Simulation summary

Crystal & Space group & Method & Remark & Result \\
\hline
cubic BaSnO₃ (110)/orthorhombic BaCu₄S₃ (011) heterostructure & - & r2SCAN+rVV10 with HSE06 band edges & - & valence-band offset (BaSnO₃ minus BaCu₄S₃) -2.60 eV; conduction-band offset (BaSnO₃ minus BaCu₄S₃) -0.886 eV \\
cubic CaF₂ (110)/cubic CsBr (110) & - & r2SCAN+rVV10 & - & work of separation W_sep 0.316 J/m²; shortest nearest-neighbor distance across the interface 2.99 Å; interface dipole 0.160 eV \\
cubic NdTe (100)/hexagonal WSe₂ (0001) & - & r2SCAN+rVV10 & this method failed a lab check: work of separation & work of separation W_sep 0.402 J/m² \\
Fm-3m BaO(100) on P21/c Ba2Bi2O5(100) & - & r2SCAN+rVV10 with HSE06 band edges & - & valence-band offset (BaO minus Ba₂Bi₂O₅) 0.285 eV; conduction-band offset (BaO minus Ba₂Bi₂O₅) 0.783 eV \\
film of tetragonal TaNi₂ (001) on hexagonal MoS₂ (0001) & - & r2SCAN+rVV10 with HSE06 band edges & this method failed a lab check: a barrier's change between two metals on one substrate & ΦBn 0.648 eV; ΦBp 0.798 eV \\
BiI₃/MoSe₂ vdW heterojunction & - & r2SCAN+rVV10 with HSE06 band edges & this method failed a lab check: barrier for holes & valence-band offset (MoSe₂ minus BiI₃) 1.19 eV \\
cubic NdSe (100)/6H SiC (101̄0) & - & r2SCAN+rVV10 & - & shortest nearest-neighbor distance across the interface 2.47 Å; interface dipole -2.80 eV \\
MgS0.4375Se0.5625/Hg0.1875Zn0.6875Cd0.125Se on InP(001) & - & HSE06 with spin–orbit coupling & - & conduction-band offset (Hg₀.₁₈₇₅Zn₀.₆₈₇₅Cd₀.₁₂₅Se minus MgS₀.₄₃₇₅Se₀.₅₆₂₅) -1.11 eV; valence-band offset (MgS₀.₄₃₇₅Se₀.₅₆₂₅ minus Hg₀.₁₈₇₅Zn₀.₆₈₇₅Cd₀.₁₂₅Se) -1.15 eV; computed band gap of MgS₀.₄₃₇₅Se₀.₅₆₂₅ 3.73 eV; computed band gap of Hg₀.₁₈₇₅Zn₀.₆₈₇₅Cd₀.₁₂₅Se 1.46 eV \\
W (110) (Im3̄m)/tetragonal Mo₂N (101) & - & r2SCAN+rVV10 & - & work of separation W_sep 5.35 J/m²; shortest nearest-neighbor distance across the interface 2.44 Å; contact potential difference Φ(W) − Φ(Mo₂N) 1.31 eV \\
cubic Ag (110)/rhombohedral RbErS₂ (101̄4), coincidence cell 3 & - & r2SCAN+rVV10 & - & shortest nearest-neighbor distance across the interface 2.64 Å; interface dipole 1.45 eV \\
LaOBr/BiI₃ vdW heterojunction & - & r2SCAN+rVV10 with HSE06 band edges & - & conduction-band offset (LaOBr minus BiI₃) 2.28 eV \\
cubic ScSe (100)/cubic Cu (100), coincidence cell 2 & - & r2SCAN+rVV10 & - & work of separation W_sep 1.71 J/m²; shortest nearest-neighbor distance across the interface 2.50 Å; contact potential difference Φ(ScSe) − Φ(Cu) -1.71 eV \\
orthorhombic PtSi (101)/tetragonal HgCdTe₂ (100) [zincblende (110)] & - & r2SCAN+rVV10 & this method failed a lab check: work of separation & work of separation W_sep 1.17 J/m² \\
cubic Ni (111)/hexagonal Ti₅Si₃ (0001) & - & r2SCAN+rVV10 & - & work of separation W_sep 4.46 J/m²; shortest nearest-neighbor distance across the interface 2.20 Å; contact potential difference Φ(Ni) − Φ(Ti₅Si₃) 0.514 eV \\
film of tetragonal CoPt (100) on cubic TmNiSb (110) & - & r2SCAN+rVV10 with HSE06 band edges & this method failed a lab check: a barrier's change between two metals on one substrate; 4f levels left out & ΦBn 0.250 eV; ΦBp 0.133 eV \\
monoclinic CoGe & C2/m & DFT (r2SCAN) & - & atomic volume 13.0 Å3/atom \\
β-Ga₂O₃/β-AlIn₀.₅Ga₀.₅O₃ heterojunction, strained to β-AlIn₀.₅Ga₀.₅O₃ (010) & - & a dielectric-dependent hybrid with spin–orbit coupling & - & conduction-band offset (β-AlIn₀.₅Ga₀.₅O₃ minus β-Ga₂O₃) 0.122 eV; computed band gap of β-Ga₂O₃ 4.93 eV; computed band gap of β-AlIn₀.₅Ga₀.₅O₃ 5.14 eV \\
cubic NbN (100)/orthorhombic Sb₂S₃ (100) & - & r2SCAN+rVV10 & - & shortest nearest-neighbor distance across the interface 2.50 Å; interface dipole -1.17 eV \\
monoclinic MnNi₂Te₃ & P2₁/m, monoclinic & DFT (r2SCAN) & - & modulus of rigidity (G) 12 GPa; Young modulus 30 GPa \\
cubic Al (100)/cubic ZrRh₃ (100), coincidence cell 2 & - & r2SCAN+rVV10 & - & work of separation W_sep 6.19 J/m²; shortest nearest-neighbor distance across the interface 2.50 Å; contact potential difference Φ(Al) − Φ(ZrRh₃) -0.557 eV \\
P-3m1 HfS2(0001) on Pm-3m TlCl(110) & - & r2SCAN+rVV10 & - & work of separation W_sep 0.290 J/m²; shortest nearest-neighbor distance across the interface 3.34 Å; interface dipole 0.000349 eV \\
hexagonal GaRhZr & P6̄2m, hexagonal & DFT (r2SCAN) & - & total magnetic moment per atom 0.00 μB/atom \\
Rh(001) on Sr-ended SrZrO3(010) (orthorhombic perovskite structure) & - & r2SCAN+rVV10 & this method failed a lab check: a work of adhesion's change between two substrates & work of separation W_sep 1.37 J/m²; adhesion work (no more than twice the surface energy of the metal) 1.37 J/m²; Young contact angle θY 124 degrees \\
Im-3m W(100) on R-3m Ba3V2O8(01-12) & - & r2SCAN+rVV10 & - & shortest nearest-neighbor distance across the interface 1.94 Å; interface dipole 2.09 eV \\